DFT results

| Crystal | Symmetry | Method | DOS(E<sub>F</sub>) [per eV per atom] |
|---|---|---|---|
| RbCu<sub>2</sub>NiCl<sub>8</sub> | P-3, no. 147 | r2SCAN+U+rVV10 | 0.48 |